First-principles data

Bi₂CoMnV₂ [R3m, no. 160], fixed V₂MnCoSb₂ cell by MACE-MPA-0 (machine-learned potential) → c11 206.7 GPa, c12 171.4 GPa, c13 169.1 GPa, c33 166.2 GPa, c44 49.12 GPa
RuCo [Pm3̄m, no. 221], fixed CoFe cell by MACE-MPA-0 (machine-learned potential) → c11 309.2 GPa, c12 341.7 GPa, c44 243.6 GPa
LaTiO2Te [P4/mmm] by MACE-MPA-0 (machine-learned potential) → c11 177.6 GPa, c12 156.3 GPa, c13 12.37 GPa, c33 125.9 GPa, c44 -10.31 GPa
InCu₂Ag [P3m1, no. 156] by PET-MAD-S 1.6 (machine-learned potential) → c11 113.3 GPa, c12 135.3 GPa, c13 66.25 GPa, c33 173.2 GPa, c44 -46.61 GPa
Al₆WTa [P6̄m2, no. 187] by PET-OMat-S (machine-learned potential) → c11 -15.60 GPa, c12 423.9 GPa, c13 79.10 GPa, c33 219.7 GPa, c44 36.25 GPa
Al₉Cu₂Ni₂Ti₂ [P3m1, no. 156] by EAM (force field) → c11 64.54 GPa, c12 83.71 GPa, c13 53.05 GPa, c33 101.4 GPa, c44 8.98 GPa
ZrSnS4 [P-4m2] by MACE-MPA-0 (machine-learned potential) → c11 59.02 GPa, c12 111.9 GPa, c13 33.96 GPa, c33 52.59 GPa, c44 -108.7 GPa
InGa₂NSb₂ [P3m1, no. 156] by PET-OMat-S (machine-learned potential) → c11 -117.7 GPa, c12 207.7 GPa, c13 31.50 GPa, c33 100.4 GPa, c44 14.35 GPa
LiCaGaP2 [I-4m2] by PET-OMat-S (machine-learned potential) → c11 134.1 GPa, c12 10.01 GPa, c13 21.96 GPa, c33 109.5 GPa, c44 -6.28 GPa
In2AlN2Sb [P3m1] by PBEsol (remark: doubtful: the cell is unstable against strain in DFT) → c11 155.7 GPa, c12 71.23 GPa, c13 27.28 GPa, c33 79.22 GPa, c44 -39.63 GPa
Bi₂Mg₄Se [P4/mmm, no. 123] by PET-OMat-S (machine-learned potential) (remark: doubtful: the cell is unstable against strain in DFT) → c11 63.93 GPa, c12 7.68 GPa, c13 9.98 GPa, c33 83.69 GPa, c44 17.56 GPa
Ag₂Co [Fm3̄m, no. 225] by SevenNet-0 (machine-learned potential) → c11 88.46 GPa, c12 89.51 GPa, c44 11.76 GPa